Calculated properties

- (001)-oriented triclinic LiAgSn₂F₁₀·2H₂O surface (P1, No. 1): r²SCAN surface energy 0.21 J m⁻²
- tetragonal VTe₄ (P4/mcc, No. 124): HSE06 calculated energy gap 0.24 eV
- TaNb2Te5 (C2221): r2SCAN+rVV10 (remark: the magnetic order is undecided) maximum local magnetic moment 1.20 μB, magnetization 0.00 T, abs((N_↑ − N_↓)/(N_↑ + N_↓)) at E_F 0.00 %, magnetic energy difference ΔE = E_other − E_FM (lowest-energy other order) -3 meV per magnetic atom
- trigonal Rb₂LiSc₃S₆ (P3̄m1, No. 164): HSE06 calculated smallest valence-to-conduction band separation at the same k-point 3.65 eV